[r2SCAN] Ge2Ni3Ru (102) [Pmc21] (remark: on the RuGe side of (102), with the saddle 0.86 eV below the gas): barrier to splitting gaseous H2S in r2SCAN = 0.00 eV
[r2SCAN] Ca7Sc16Se32Ti (10-1) [C2/m]: surface energy = 0.7 J/m²
[r2SCAN] Pd40PrSn8Y7 [I4/mmm] (remark: 4f moments left out): magnetic moment = 0.0 μB per atom
[HSEsol] CoO32Se8Te7 [P1]: calculated band gap = 1.1 eV